Calculated properties

| Formula | Symmetry | Theory | Result | measured |
|---|---|---|---|---|
| LiSr₄B₃N₆ | Im3̄m | an optimally tuned hybrid (PBE-based) | tuned fraction of short-range exact exchange 26.6 %; spread Ω of the Wannier function used in the optimal tuning 1.69 Å² | - |
| YRh4B4 | P42/nmc | r2SCAN | calculated bandgap energy 0.00 eV | band gap 0 eV (CeCo4B4 type, a metal, no gap) |
| Zn2TiON2 | Cmc21 | HSE06 | calculated smallest valence-to-conduction band separation at the same k-point 3.37 eV | - |
| ZrGe2 | Cmcm | r²SCAN+rVV10 | incompressibility 120 GPa | - |